InAl2NAs2 (space group P3m1) by PBEsol → elastic stiffness coefficient c44 31.56 GPa, polycrystalline Poisson's ratio ν (Hill average) 0.302, HV (empirical estimate) 5.683 GPa, polycrystalline longitudinal elastic wave velocity vl 5.374 km s⁻¹, polycrystalline shear wave velocity 2.862 km s⁻¹, θD from the mean sound velocity 350.5 K